Computed values

tetragonal ordered Cd0.8Zn0.2Se [No. 82], (001) plane strained biaxially by -3.6% by v2-sregTM -> computed band-gap energy 0.91 eV
V2WO8 [Cmm2], -1% biaxial strain in the (001) plane by AM05 -> computed band-gap energy 0.92 eV
tetragonal Sc5AgSe8 (scandium silver selenide) [No. 82] by DFT-HSE06 -> computed band-gap energy 1.51 eV
trigonal Ba3SrTaNbO9 [No. 156], (0001)-plane biaxial strain: +3%, cell clamped out of plane by evGW@r2SCAN -> computed band-gap energy 5.41 eV
trigonal In4As (indium arsenide) [No. 164] by DFT (LDA) -> computed band-gap energy 0.00 eV
Sn4PbZnSe6 [C2/m] by DFT-HSE06 -> computed band-gap energy 0.55 eV
rhombohedral intermetallic CaCu2Al [No. 166], with the lattice vectors of BaCu2Al by DFT-HSE06 -> computed band-gap energy 0.00 eV
Cd5BeS3Te3 [Cm], -1.2% biaxial strain in the (001) plane by DFT-PBEsol -> computed band-gap energy 0.73 eV
trigonal VZr3Se5Te3 [No. 156], with the lattice vectors of VPt3Se5Te3 by DFT-HSE06 -> computed band-gap energy 0.00 eV
Cd4Sn2S3Te3 [P3m1] by DFT-PBEsol -> computed band-gap energy 0.00 eV
tetragonal K3SeO4F [No. 140] by LAK -> computed band-gap energy 4.89 eV
Mg2Sc6O [Fm-3m], at 4.5 GPa by MS-B86bl -> computed band-gap energy 0.00 eV
rhombohedral Mg2LaTaO6 (magnesium lanthanum tantalum oxide) [No. 148], P = 10 GPa by DFT-HSE06 -> computed band-gap energy 6.00 eV
trigonal CdGeSe [No. 156] by DFT-HSE06 -> computed band-gap energy 0.00 eV
monoclinic Cu2HfSSe2 [No. 12] by OFR2 -> computed band-gap energy 0.68 eV
tetragonal intermetallic PtNi2Ga [No. 119] by MS1 -> computed band-gap energy 0.00 eV